First-principles data

compound & case & method & remark & result \\
\hline
gaseous 1,3,5-C6H3F3 & name: 1,3,5-trifluorobenzene & G0W0@ωB97X-D3(BJ)//ωB97X-D3(BJ) & not checked against measurements & E$_{B}$ of occupied level 12 (numbered from the HOMO, degenerate levels grouped) 21.4 eV; E$_{B}$ of occupied level 13 (numbered from the HOMO, degenerate levels grouped) 24.7 eV; E$_{B}$ of occupied level 14 (numbered from the HOMO, degenerate levels grouped) 27.7 eV; E$_{B}$ of occupied level 15 (numbered from the HOMO, degenerate levels grouped) 38.5 eV \\
gaseous Se(OH)(OEt) & name: ethoxo(hydroxo)selenium & G0W0@ωB97X-D3(BJ)//ωB97X-D3(BJ) & not checked against measurements & E$_{B}$ of occupied level 12 (numbered from the HOMO, degenerate levels grouped) 20.4 eV; E$_{B}$ of occupied level 13 (numbered from the HOMO, degenerate levels grouped) 22.0 eV; E$_{B}$ of occupied level 14 (numbered from the HOMO, degenerate levels grouped) 24.5 eV; E$_{B}$ of occupied level 15 (numbered from the HOMO, degenerate levels grouped) 31.1 eV; E$_{B}$ of occupied level 16 (numbered from the HOMO, degenerate levels grouped) 32.0 eV \\
gaseous Et2S & name: diethyl sulfide & G0W0@ωB97X-D3(BJ)//ωB97X-D3(BJ) & not checked against measurements & E$_{B}$ of occupied level 12 (numbered from the HOMO, degenerate levels grouped) 20.9 eV; E$_{B}$ of occupied level 13 (numbered from the HOMO, degenerate levels grouped) 22.1 eV; E$_{B}$ of occupied level 14 (numbered from the HOMO, degenerate levels grouped) 24.4 eV; E$_{B}$ of occupied level 15 (numbered from the HOMO, degenerate levels grouped) 25.5 eV \\
gaseous CHF2CN & name: difluoroacetonitrile & G0W0@ωB97X-D3(BJ)//ωB97X-D3(BJ) & not checked against measurements & E$_{B}$ of occupied level 12 (numbered from the HOMO, degenerate levels grouped) 40.5 eV \\